{"compound": "gas-phase dissociation Sn(CH2Ph)Cl3 → Sn(CH2Ph)Cl2 + Cl", "method": "ωB97M-V//ωB97X-D3(BJ)", "remark": "not checked against measurements", "bond dissociation energy at 0 K [eV]": 3.68}
{"compound": "gas-phase dissociation SiH2(vinyl) → SiH(vinyl) + H", "method": "B2GP-PLYP-D3(BJ)//ωB97X-D3(BJ)", "remark": "not checked against measurements", "bond dissociation energy at 0 K [eV]": 2.80}
{"compound": "gas-phase dissociation BCl2(NHMe) → BCl2 + NHMe", "method": "ωB97M-V//ωB97X-D3(BJ)", "remark": "not checked against measurements", "bond dissociation energy at 0 K [eV]": 5.67}
{"compound": "GeHBr → GeBr + H (gas phase)", "method": "B2GP-PLYP-D3(BJ)//ωB97X-D3(BJ)", "remark": "not checked against measurements", "bond dissociation energy at 0 K [eV]": 2.68}
{"compound": "SiH2F → SiHF + H (gas phase)", "method": "ωB97M-V//ωB97X-D3(BJ)", "remark": "not checked against measurements", "bond dissociation energy at 0 K [eV]": 2.31}
{"compound": "Mo(O)H → MoH + O (gas phase)", "method": "r2SCAN-D4//ωB97X-D3(BJ)", "remark": "not checked against measurements", "bond dissociation energy at 0 K [eV]": 5.92}
{"compound": "ClNO → NO + Cl (gas phase)", "method": "ωB97M-V//ωB97X-D3(BJ)", "remark": "not checked against measurements", "bond dissociation energy at 0 K [eV]": 1.54}
{"compound": "gas-phase dissociation GaMe2(NH3) → GaMe2 + NH3", "method": "CCSD(T)//ωB97X-D3(BJ)", "remark": "not checked against measurements", "bond dissociation energy at 0 K [eV]": 0.59}
{"compound": "gas-phase dissociation AsH2Me → AsH2 + CH3", "method": "r2SCAN-D4//ωB97X-D3(BJ)", "remark": "not checked against measurements", "bond dissociation energy at 0 K [eV]": 2.44}
{"compound": "RuO(OH) → Ru(OH) + O (gas phase)", "method": "ωB97M-V//ωB97X-D3(BJ)", "remark": "not checked against measurements; unsure, as CCSD(T) disagrees; a ground state's spin is unsure", "bond dissociation energy at 0 K [eV]": 5.08}
{"compound": "gas-phase dissociation Zr(iPr)(OMe)3 → Zr(OMe)3 + iPr", "method": "B2GP-PLYP-D3(BJ)//ωB97X-D3(BJ)", "remark": "not checked against measurements", "bond dissociation energy at 0 K [eV]": 2.68}
{"compound": "the gas-phase dissociation TaCl4(dmae) → TaCl3(dmae) + Cl", "system": "dmae: 2-dimethylaminoethoxo", "method": "B2GP-PLYP-D3(BJ)//ωB97X-D3(BJ)", "remark": "not checked against measurements", "bond dissociation energy at 0 K [eV]": 4.04}
{"compound": "C2F5CH=CH2 → CH2CHCF2CF2 + F (gas phase)", "system": "parent molecule: 3,3,4,4,4-pentafluoro-1-butene", "method": "B2GP-PLYP-D3(BJ)//ωB97X-D3(BJ)", "remark": "not checked against measurements", "bond dissociation energy at 0 K [eV]": 5.26}
{"compound": "AlCl2Br → AlClBr + Cl (gas phase)", "method": "ωB97M-V//ωB97X-D3(BJ)", "remark": "not checked against measurements", "bond dissociation energy at 0 K [eV]": 4.97}
{"compound": "NHBr → NH + Br (gas phase)", "method": "ωB97M-V//ωB97X-D3(BJ)", "remark": "not checked against measurements", "bond dissociation energy at 0 K [eV]": 2.09}
{"compound": "homolytic cleavage of the Ag–H bond in gaseous AgH", "method": "PBE0-D3(BJ)//ωB97X-D3(BJ)", "remark": "not checked against measurements", "bond dissociation energy at 0 K [eV]": 2.17}
{"compound": "NbCl2 → NbCl + Cl (gas phase)", "method": "r2SCAN-D4//ωB97X-D3(BJ)", "remark": "not checked against measurements", "bond dissociation energy at 0 K [eV]": 5.00}
{"compound": "the gas-phase dissociation IrCp(C2Me2)(CO) → Ir(C2Me2)(CO) + Cp", "system": "C2Me2: 2-butyne", "method": "B2GP-PLYP-D3(BJ)//ωB97X-D3(BJ)", "remark": "not checked against measurements", "bond dissociation energy at 0 K [eV]": 4.06}
{"compound": "reaction AsO2(OH)(g) → AsO2(g) + OH(g)", "method": "B2GP-PLYP-D3(BJ)//ωB97X-D3(BJ)", "remark": "not checked against measurements", "bond dissociation energy at 0 K [eV]": 3.13}
{"compound": "VS2 → VS + S (gas phase)", "method": "CCSD(T)//ωB97X-D3(BJ)", "remark": "not checked against measurements; some of this molecule's thresholds have a large triples correction; spin-contaminated", "bond dissociation energy at 0 K [eV]": 4.34}
{"compound": "gas-phase dissociation CoCl2(py) → CoCl(py) + Cl", "system": "py: pyridine", "method": "B2GP-PLYP-D3(BJ)//ωB97X-D3(BJ)", "remark": "not checked against measurements; spin-contaminated", "bond dissociation energy at 0 K [eV]": 3.54}
{"compound": "gas-phase dissociation TaO(OMe)2 → TaO(OMe) + OCH3", "method": "ωB97M-V//ωB97X-D3(BJ)", "remark": "not checked against measurements; spin-contaminated", "bond dissociation energy at 0 K [eV]": 4.95}
{"compound": "the gas-phase dissociation SnH2I → SnH2 + I", "method": "CCSD(T)//ωB97X-D3(BJ)", "remark": "not checked against measurements", "bond dissociation energy at 0 K [eV]": 1.63}
{"compound": "CH2FBr → CH2Br + F (gas phase)", "method": "ωB97M-V//ωB97X-D3(BJ)", "remark": "not checked against measurements", "bond dissociation energy at 0 K [eV]": 4.70}
{"compound": "gas-phase dissociation MeC≡CMe → CH3CC + CH3", "system": "parent molecule: 2-butyne", "method": "ωB97M-V//ωB97X-D3(BJ)", "remark": "not checked against measurements", "bond dissociation energy at 0 K [eV]": 5.54}
{"compound": "gas-phase dissociation Me2CO → CH3CO + CH3", "system": "parent molecule: acetone", "method": "r2SCAN-D4//ωB97X-D3(BJ)", "remark": "not checked against measurements", "bond dissociation energy at 0 K [eV]": 3.30}
{"compound": "gas-phase dissociation VCl3(NMe2) → VCl3 + NMe2", "method": "r2SCAN-D4//ωB97X-D3(BJ)", "remark": "not checked against measurements", "bond dissociation energy at 0 K [eV]": 2.94}
{"compound": "SrI2 → SrI + I (gas phase)", "method": "B2GP-PLYP-D3(BJ)//ωB97X-D3(BJ)", "remark": "not checked against measurements", "bond dissociation energy at 0 K [eV]": 3.57}
{"compound": "gas-phase dissociation GaMe2(nPr) → GaMe2 + nPr", "method": "B2GP-PLYP-D3(BJ)//ωB97X-D3(BJ)", "remark": "not checked against measurements", "bond dissociation energy at 0 K [eV]": 3.03}
{"compound": "gas-phase dissociation ZrCpCl → ZrCl + Cp", "method": "r2SCAN-D4//ωB97X-D3(BJ)", "remark": "not checked against measurements; a ground state's spin is unsure", "bond dissociation energy at 0 K [eV]": 4.75}
{"compound": "BHI2 → BHI + I (gas phase)", "method": "PBE0-D3(BJ)//ωB97X-D3(BJ)", "remark": "not checked against measurements", "bond dissociation energy at 0 K [eV]": 3.54}
{"compound": "gas-phase dissociation ZnEt(NEtMe) → ZnEt + NEtMe", "method": "B2GP-PLYP-D3(BJ)//ωB97X-D3(BJ)", "remark": "not checked against measurements", "bond dissociation energy at 0 K [eV]": 2.96}